Computed values

Formula	System	Method	Remark	Result
Ba4As2O (110) [I4/mmm] covered by Ni2Si (101) [Pnma]	-	r2SCAN+rVV10 with HSE06 band edges	this method failed a lab check: a barrier's change between two metals on one substrate	electron barrier 0.67 eV; hole barrier 0.46 eV
P substituting for Si at the TiN(111)/4H-SiC(0001) interface	3.05×10¹⁴ cm⁻²	HSE	the cell has a built-in field; a lone dopant may differ; an idealized interface; the same calculation in r2SCAN failed its lab check on Si and Ge	electron barrier 0.42 eV; hole barrier 2.71 eV
GaN–Sc0.6Si0.4O1.7 interface	-	r2SCAN with hybrid band edges	a learned potential made the glass; this method failed a lab check: barrier for electrons	electron barrier 2.84 eV
TiAl(101) on Sr-ended SrHfO3(101) (orthorhombic perovskite structure)	-	r2SCAN+rVV10	-	spacing 2.47 Å
Fddd TiSi2(010) on C2/c Li3TaO4(001)	-	r2SCAN+rVV10 with HSE06 band edges	this method failed a lab check: a barrier's change between two metals on one substrate	electron barrier 1.79 eV; hole barrier 4.37 eV
PbSnO3/PbZrO3 on PbZrO3(001)	-	a dielectric-dependent hybrid with spin–orbit coupling	this method failed a lab check: barrier for electrons	electron barrier from the first layer into the second 0.867 eV
AlInAs2 (001) [P-4m2] [zincblende (100)]/ZnSe (100) [F-43m] heterostructure, coincidence cell 2	-	HSE	not checked against measurements	valence offset (film less substrate) 0.51 eV; conduction offset (film less substrate) -0.43 eV
Cmcm TiSi2(010) on F-43m TiCoSb(110)	-	r2SCAN+rVV10 with HSE06 band edges	this method failed a lab check: a barrier's change between two metals on one substrate	electron barrier 0.47 eV; hole barrier 0.93 eV
film of HfO2 (011) [Pbca] on Pt (111) [Fm-3m]	-	r2SCAN+rVV10	this method missed its lab check	static permittivity of the film along the normal 20.0
crystalline HfMoN2/ZrO2 gate stack, interfacial oxygen 7 nm⁻²	-	r²SCAN	a learned potential made the glass; this method failed its lab check	effective work function 4.886 eV
P6/mmm BaAg5(11-21) on R-3 ZnPdF6(01-12)	-	r2SCAN+rVV10 with HSE06 band edges	this method failed a lab check: a barrier's change between two metals on one substrate	electron barrier 0.53 eV; hole barrier 3.37 eV
P63/mmc Ti(10-10) on F-43m CdTe(110)	-	r2SCAN+rVV10	-	shortest distance across 2.75 Å; interface dipole -0.27 eV
film of InTe (111) [Fm-3m] on Ag3AsS4 (010) [Pmn2_1]	-	r2SCAN+rVV10	-	shortest distance across 2.42 Å; interface dipole -1.09 eV
CoSn2 on H-terminated diamond(001)	-	r2SCAN with HSE06 band edges	this method failed its lab check	electron barrier 4.94 eV; hole barrier 0.35 eV
Ir2Si on Si(110), with segregated Sc	-	r²SCAN	-	interface energy -0.99 J/m²
LaCu2 on 6H-SiC (000-1)	-	r²SCAN	-	interface energy 1.21 J/m²
crystalline MoOs/Al2O3 gate stack	-	r²SCAN	a learned potential made the glass; this method failed its lab check	effective work function 4.549 eV
interface of Pb0.5Sr0.5SnO3 with LaScO3 on a (001) Pb0.5Sr0.5SnO3 substrate	-	a dielectric-dependent hybrid with spin–orbit coupling	-	hole barrier from the first layer into the second 0.432 eV; computed first layer's gap 3.290 eV; computed second layer's gap 6.162 eV
Ca2In on GaAs(001)	-	r²SCAN	-	interface energy -0.91 J/m²
Cr3Si on Ge(110)	-	r2SCAN with HSE06 band edges	-	electron barrier 0.46 eV; hole barrier 0.19 eV
film of LaS (100) [Fm-3m] on AgAlS2 (101) [I-42d]	-	r2SCAN+rVV10	-	shortest distance across 2.73 Å; interface dipole -2.68 eV
film of PdCoO2 (01-12) [R-3m] on BP (111)B [F-43m]	-	r2SCAN+rVV10	-	shortest distance across 1.41 Å; interface dipole -0.23 eV
film of NbAu2 (10-10) [P6/mmm] on SnSe (100) [Pnma]	-	r2SCAN+rVV10	-	shortest distance across 2.54 Å; interface dipole 0.48 eV
P42/mnm MgF2(100) on Im-3m Nb(100)	-	r2SCAN+rVV10	this method missed its lab check	static permittivity of the film's bulk crystal along the normal 5.29; electronic permittivity of the film's bulk crystal along the normal 1.96
BaSi6 on Si (001), with segregated B	-	r2SCAN with HSE06 band edges	this method failed its lab check	electron barrier 0.81 eV; hole barrier 0.31 eV
SnO2 (110)/Ti (0001) interface	-	r2SCAN+rVV10 with HSE06 band edges	the interface didn't stay intact	electron barrier -0.40 eV
film of TeO2 (110) [P4_12_12] on NiSi2 (111) [Fm-3m]	-	r2SCAN+rVV10	an idealized interface; this method failed its lab check	inverse interface capacitance with relaxed ions 0.1 m²/F; added equivalent oxide thickness with relaxed ions 0.0 Å
film of LaMg (110) [Pm-3m] on YCuO2 (11-20) [P6_3/mmc]	-	r2SCAN+rVV10	-	shortest distance across 2.05 Å; interface dipole 1.01 eV
NiPS3 (001) [C2/m] covered by TaN (11-20) [P-6m2]	-	r2SCAN+rVV10 with HSE06 band edges	this method failed a lab check: a barrier's change between two metals on one substrate	electron barrier 0.99 eV; hole barrier 2.00 eV
Os on diamond(111)	-	r²SCAN	-	interface energy 3.94 J/m²
PtSb on α-Ga2O3 (0001)	-	r2SCAN with HSE06 band edges	this method failed its lab check	electron barrier 2.03 eV; hole barrier 2.59 eV
nitrogen occupying Ge or Si lattice sites at the interface of Si0.75Ge0.25 on (001)-oriented silicon	1.69×10¹⁴ cm⁻²	r²SCAN	another sort of site lies lower; the alloy is an ordered stand-in; a nearly equal site gives another shift	segregation energy (from the interior of Si) -0.13 eV; segregation energy (from the interior of Si0.75Ge0.25) -0.02 eV; partition energy (inside Si0.75Ge0.25 less inside Si) -0.12 eV; shift of the band offsets (Si0.75Ge0.25 less Si) 0.05 eV